Computed values

crystal; symmetry; system; theory; remark; surface energy [J/m2]
CsBeF3; P212121; (001) surface, 6.5 Å film; SevenNet-0 (machine-learned potential); -; 0.13
Ta₂La₃N₆; I4/mmm; (101) surface plane, 11.9 Å film; HSE06; doubtful: it includes the strain energy of another functional's geometry; 1.27
PdRbF₆; R3̄m; (112̄0) surface plane, 7.7 Å film; HSE03; doubtful: it includes the strain energy of another functional's geometry; 0.04
Co₈V; I4/mmm; (110) surface plane, 15.7 Å film; MACE-MPA-0 (machine-learned potential); -; 2.69
WRuO₅; Amm2; (110) surface plane, 4.0 Å film; PET-MAD-S 1.6 (machine-learned potential); -; 1.02
CrN; I4/m; (110) surface plane, 15.9 Å film; r2SCAN; -; 1.38
BaMg2AgSi; I4mm; (100) surface, 9.1 Å film; r2SCAN+SOC; -; 0.85
Au₂Pt; P3̄m1; (0001) surface plane, 14.1 Å film; r2SCAN; -; 0.95